Crystal, Case, Functional, Remark, Longest Si-H bond length within the adsorbate [Å], Si-Si bond length within the adsorbate [Å]
Si2H6 on Ni/Si-terminated NiSi(111) with 8.6 preadsorbed CO per nm², periodic surface cell of 1.16 square nanometres, rev-vdW-DF2, the surface itself rearranges, 1.51, 2.35
Si3H8 adsorbed on Si-terminated MnP-type RhSi(011) (axes b < a < c) precovered with 4.4 PF3 per nm², periodic surface cell of 1.58 square nanometres, rev-vdW-DF2, it may split as it lands, 1.50, 2.35